DFT results

SiO2 on Si(001) under 1.5% biaxial tension, Si atom (bonded to 3 Si at 2.36 to 2.49 Å; 2.1 Å from the defect's centre; 8.6 Å into the Si from the interface) at a Si vacancy (charge 0; 7.6 Å into the Si from the interface) in a stack by HSE06 (remark: one small model of the interface) => ground-state IAO charge of Si 0.00 e